Computed values

compound & symmetry & case & functional & remark & result \\
\hline
δ′-NbN & No. 194 & - & PET-OMAD-S (machine-learned potential) & without LO-TO splitting & highest optical phonon frequency at Γ 658 1/cm \\
cubic Si3GeC4 & No. 215 & - & TASK & - & calculated band gap 2.2 eV \\
trigonal Al4In2N3Sb3 & No. 156 & - & DFT-PBEsol & - & lowest zone-center optical phonon frequency (negative if imaginary) 22.47 1/cm \\
tetragonal ScIr3Al2 intermetallic & No. 123 & - & DFT-r2SCAN & - & mean atomic volume 14 A^3/atom \\
cubic TaNb6Pd intermetallic & No. 200 & - & DFT-HSE06 & without LO-TO splitting & highest optical phonon frequency at Γ 250 1/cm \\
trigonal Zn2Sn4S3Se3 & No. 156 & - & DFT-r2SCAN & - & CBM effective mass 1.03 m0 \\
ReIr5 & Cmmm & +3% biaxial strain in the (001) plane & r2SCAN+SOC & - & mean atomic volume 15 A^3/atom \\
trigonal rubidium magnesium scandium chloride RbMgScCl6 & No. 149 & - & DFT-PBEsol & - & static k value 6 \\